Computed values

Zr3Mo4Ge2Si2 (space group Immm); r2SCAN meta-GGA; average vacancy-set energy 2.28 eV